Formula, Case, Functional, Remark, Result
(0001) graphite surface, "one impact of a neutral 5 eV Ar atom, target at 0 K, bombarded at 45° to the normal, line of incidence 1.42 and 0.43 Å from two C atoms in the top surface plane", r2SCAN molecular dynamics, "not checked against measurements; one trajectory, not a mean", number of the slab's bonds left broken 0.00
clean Si(100)-p(2×2) (buckled dimers) + 10.2 Cl/nm², "one impact of a neutral 25 eV Ar atom, incident along the normal, on a line that passes 1.95 Å from Cl 1.1 Å below the top and 1.75 Å from Si 4.3 Å below the top, slab at 0 K", r2SCAN molecular dynamics, "not checked against measurements; a longer run might end differently; one trajectory, not a mean", "number of the slab's bonds left broken (between the atoms that remain, after relaxing) 2; number of new bonds in the slab (between the atoms that remain, after relaxing) 2"